When La incorporated on the Zr sublattice in TiZr2O6 (space group P4_2/mnm) is calculated with r2SCAN, against HSE06's band edges, the donor ionization energy ΔED from the conduction band edge is 3.69 eV, the acceptor level above the VBM is 0.50 eV and the deepest defect energy level (above the VBM or below the CBM, whichever is closer) is 0.50 eV.

We ran r2SCAN, against HSE06's band edges on an interstitial Ni atom in chalcopyrite cadmium germanium diarsenide and found that its donor ionization energy ΔED from the conduction band edge is 0.31 eV and its deepest defect energy level (above the VBM or below the CBM, whichever is closer) is 0.13 eV.

We ran r2SCAN+rVV10, against HSE06's band edges on an interstitial Cl atom in Bi10Ca2O17 (space group P1) and found that its donor ionization energy ΔED from the conduction band edge is 2.24 eV, its acceptor level above the VBM is 1.23 eV and its deepest defect energy level (above the VBM or below the CBM, whichever is closer) is 1.23 eV.

When an interstitial Zn atom in Cd2CaSb2 (space group P-3m1) is calculated with r2SCAN+rVV10, against HSE06's band edges, the donor ionization energy ΔED from the conduction band edge is 0.56 eV and the deepest defect energy level (above the VBM or below the CBM, whichever is closer) is 0.24 eV.

When interstitial Co in 3R-MoSe2 (space group R3m) is calculated with r2SCAN+rVV10, against HSE06's band edges, the donor ionization energy ΔED from the conduction band edge is 0.50 eV, the acceptor level above the VBM is 0.90 eV and the deepest defect energy level (above the VBM or below the CBM, whichever is closer) is 0.50 eV.

We ran r2SCAN, against HSE06's band edges on a P interstitial in ordered CdGe0.5Si0.5P2 (space group I-4) and found that its donor ionization energy ΔED from the conduction band edge is 1.01 eV, its acceptor level above the VBM is 1.46 eV and its deepest defect energy level (above the VBM or below the CBM, whichever is closer) is 1.01 eV.

When Mn incorporated on the Si sublattice in 2H-carborundum is calculated with r2SCAN, against HSE06's band edges, the donor ionization energy ΔED from the conduction band edge is 1.77 eV, the acceptor level above the VBM is 1.92 eV and the deepest defect energy level (above the VBM or below the CBM, whichever is closer) is 1.40 eV.

When an interstitial Al atom in InHg2CuSe4 (space group Cm) is calculated with a hydrogen-like model (on r2SCAN+rVV10's band mass) (remark: a hydrogen-like estimate), the donor ionization energy ΔED from the conduction band edge is 0.01 eV and the deepest defect energy level (above the VBM or below the CBM, whichever is closer) is 0.06 eV.

We ran r2SCAN, against HSE06's band edges on an interstitial P atom in orthorhombic perovskite barium metatitanate and found that its donor ionization energy ΔED from the conduction band edge is 0.43 eV, its acceptor level above the VBM is 3.31 eV and its deepest defect energy level (above the VBM or below the CBM, whichever is closer) is 1.51 eV.

When an interstitial F atom in Sb2Te3 (diantimony tritelluride) (space group C2/m) is calculated with r2SCAN+rVV10, against HSE06's band edges, the donor ionization energy ΔED from the conduction band edge is 0.47 eV, the acceptor level above the VBM is 0.05 eV and the deepest defect energy level (above the VBM or below the CBM, whichever is closer) is 0.05 eV.

When Ga incorporated on the Mg sublattice in NiMg6O8 (space group Fm-3m) is calculated with r2SCAN, against HSE06's band edges, the donor ionization energy ΔED from the conduction band edge is 1.03 eV, the deepest defect energy level (above the VBM or below the CBM, whichever is closer) is 1.03 eV, the defect luminescence band maximum is 1.31 eV and the classical barrier for nonradiative carrier capture is 0.51 eV.

When an interstitial N atom in HoSeBr (space group Pmmn) is calculated with r2SCAN+rVV10, against HSE06's band edges (remark: 4f levels left out), the donor ionization energy ΔED from the conduction band edge is 2.68 eV, the acceptor level above the VBM is 1.10 eV and the deepest defect energy level (above the VBM or below the CBM, whichever is closer) is 1.10 eV.

When Sb incorporated on the S sublattice in ordered Mg0.75Cd0.25S (space group P-43m) is calculated with r2SCAN, against HSE06's band edges, the donor ionization energy ΔED from the conduction band edge is 2.38 eV, the acceptor level above the VBM is 2.24 eV, the deepest defect energy level (above the VBM or below the CBM, whichever is closer) is 1.53 eV, the defect luminescence band maximum is 1.74 eV and the classical barrier for nonradiative carrier capture is 1.49 eV.

We ran r2SCAN, against HSE06's band edges on vanadium incorporated on the Ge sublattice in CdAg2GeS4 (space group Pna2_1) and found that its donor ionization energy ΔED from the conduction band edge is 1.02 eV, its acceptor level above the VBM is 1.61 eV and its deepest defect energy level (above the VBM or below the CBM, whichever is closer) is 0.98 eV.

We ran r2SCAN, against HSE06's band edges on interstitial N in MgSiO3 (space group Pbcn) and found that its donor ionization energy ΔED from the conduction band edge is 4.61 eV, its acceptor level above the VBM is 3.34 eV and its deepest defect energy level (above the VBM or below the CBM, whichever is closer) is 3.29 eV.

We ran r2SCAN+rVV10, against HSE06's band edges on interstitial Zn in Ba2Cu2S3 (space group C2/m) and found that its donor ionization energy ΔED from the conduction band edge is 1.18 eV and its deepest defect energy level (above the VBM or below the CBM, whichever is closer) is 0.33 eV.

We ran a hydrogen-like model (on r2SCAN+rVV10's band mass) on interstitial Ga in Mg2CdSe3 (space group Cc) (remark: a hydrogen-like estimate) and found that its donor ionization energy ΔED from the conduction band edge is 0.05 eV.

We ran r2SCAN, against HSE06's band edges on an interstitial In atom in GaO (gallium(II) oxide) (space group Imm2) and found that its donor ionization energy ΔED from the conduction band edge is 0.16 eV and its deepest defect energy level (above the VBM or below the CBM, whichever is closer) is 0.16 eV.

We ran a hydrogen-like model (on r2SCAN's band mass) on a Zn interstitial in inverse spinel dizinc stannate (space group Imma) (remark: a hydrogen-like estimate) and found that its donor ionization energy ΔED from the conduction band edge is 0.03 eV and its deepest defect energy level (above the VBM or below the CBM, whichever is closer) is 0.11 eV.

We ran a hydrogen-like model (on r2SCAN's band mass) on Si incorporated on the B sublattice in NaB3 (space group P4/mbm) (remark: a hydrogen-like estimate) and found that its donor ionization energy ΔED from the conduction band edge is 0.09 eV and its deepest defect energy level (above the VBM or below the CBM, whichever is closer) is 0.09 eV.

We ran r2SCAN, against HSE06's band edges on C incorporated on the S sublattice in ordered Na1.5Li0.5HfS3 (space group C2/m) and found that its donor ionization energy ΔED from the conduction band edge is 1.21 eV, its acceptor level above the VBM is 1.77 eV and its deepest defect energy level (above the VBM or below the CBM, whichever is closer) is 1.21 eV.

We ran r2SCAN, against HSE06's band edges on Na incorporated on the Cd sublattice in Cd5OS4 (space group I-4m2) and found that its donor ionization energy ΔED from the conduction band edge is 1.12 eV, its acceptor level above the VBM is 0.62 eV, its deepest defect energy level (above the VBM or below the CBM, whichever is closer) is 0.62 eV, its defect luminescence band maximum is 0.67 eV and its classical barrier for nonradiative carrier capture is 0.22 eV.

When Pt incorporated on the Sc sublattice in ScY3O6 (space group Ia-3) is calculated with r2SCAN, against HSE06's band edges, the donor ionization energy ΔED from the conduction band edge is 2.46 eV, the acceptor level above the VBM is 2.90 eV, the deepest defect energy level (above the VBM or below the CBM, whichever is closer) is 2.46 eV, the defect luminescence band maximum is 1.27 eV and the classical barrier for nonradiative carrier capture is 0.28 eV.

When an interstitial H atom in B4C (tetraboron carbide) (space group Cm) is calculated with r2SCAN, against HSE06's band edges, the donor ionization energy ΔED from the conduction band edge is 1.45 eV, the deepest defect energy level (above the VBM or below the CBM, whichever is closer) is 1.45 eV, the acceptor level above the VBM is 2.35 eV and the H⁺ interstitial formation energy at the valence band edge is 0.52 eV.